Computed values

We ran r²SCAN0 on Ba3 La4 O9 in R3, rhombohedral and found that its ε∞ is 3.58, its frequency of the lowest Γ-point optical mode is 45 cm-1 and its maximum phonon frequency ω_max at Γ (with NAC) is 615 cm-1.

When the (001) surface plane of N2 O1 Zr2 in C2/m, monoclinic is calculated with r²SCAN+rVV10, the surface energy σ is 1.79 J/m^2.

When MgBeSn2P4 in I-4 is calculated with HSE, the calculated Eg (direct) is 1.96 eV.

When calcium metavanadate in C2/m, monoclinic is calculated with r²SCAN+U, the G is 30 GPa and the Young's modulus is 69 GPa.

We ran r²SCAN on L12 zirconium trialuminide in Pm-3m, cubic and found that its ρ(300 K) for 8 nm × 8 nm wire (r2SCAN, SOC-corrected where applicable) is 21.8 μΩ cm, its Drude relaxation time at 300 K (r2SCAN, with any spin-orbit correction) is 10.6 fs, its Ziman resistivity ρe-ph at T = 77 K is 1.02 μΩ cm, its ħω_p (r2SCAN, incl. any SOC correction) is 6.81 eV, its temperature coefficient of the phonon-limited resistivity at 300 K (r2SCAN, with any spin-orbit correction) is 0.390 % per K and its maximum-to-minimum directional resistivity ratio from r2SCAN with any spin-orbit coupling correction is 1.00.

We ran r²SCAN on Ga4 Mg7 in P-6m2, hexagonal and found that its G is 32 GPa and its Young's modulus is 79 GPa.

We ran r²SCAN on the (111) surface of Rh3CuAl2 in P4/mmm and found that its work function Φ is 4.72 eV.

When Cu2 Mg1 Sn1 Te4 in I-42m, tetragonal is calculated with r²SCANh, the net magnetic moment μ is 0.00 μB per atom.